formula, system, theory, Hirshfeld charge on Sn [e], lowest Cl Hirshfeld atomic charge [e], maximum Hirshfeld atomic charge q_max(Cl) [e], Sn Hirshfeld spin population, minimum Hirshfeld spin population on any Cl atom, maximum Hirshfeld Nα − Nβ on one Cl atom
gaseous SnCl3(OAc)⁺, "doublet, rearranged, cation of: (acetato)trichlorotin", ωB97X-D3(BJ), 0.70, -0.06, -0.03, 0.00, 0.00, 0.01